When a Zn atom (bonded to 4 O; 3.46 Å from the defect) at an O vacancy (charge 0; the missing O was bonded to 1 Ga and 3 Zn; nearest metals Zn at 1.5 Å, Ga at 1.6 Å, Zn at 2.0 Å, Zn at 2.7 Å and Zn at 3.5 Å) in a-In–Ga–Zn–O with cation ratio In:Ga:Zn = 1:3:6 is calculated with LAK on r²SCAN geometries (remark: such values missed their lab check; a learned potential made the glass), the QCC C_Q for Zn-67 is 14.1 MHz.